Computed values

We ran PBE+U on Sr4Co6MoO16 [Fmm2] and found that its net magnetic moment μ is 0.0 μB/atom.

When K2NiF4-type K2MnF4 (+1.5% strain along [110], no Poisson relaxation) is calculated with GGA-PBEsol, the net magnetic moment μ is 0.0 μB/atom.

When a sheet of CoNiO4 (+1% uniaxial strain along a shortest lattice vector) is calculated with GGA-PBE, the net magnetic moment μ is 0.2 μB/atom.

When SbTiO3 [P4mm] is calculated with r²SCAN (remark: not the ground state), the net magnetic moment μ is 0.0 μB/atom.

When MoCo2Al [Fm-3m] (+1.5% uniaxial deformation along [001]) is calculated with LDA, the net magnetic moment μ is 0.4 μB/atom.

When RbGdW2O8 [C2/c] is calculated with PBE+U, the net magnetic moment μ is 0.6 μB/atom.

When NiZnTi2O6 [R3] is calculated with PBE+U, the net magnetic moment μ is 0.2 μB/atom.

When antiperovskite MgCo3C is calculated with GGA-PBEsol, the net magnetic moment μ is 0.2 μB/atom.